1. EuPtAl₂ [#63]: r2SCAN cell volume per atom 21.0 Å3/atom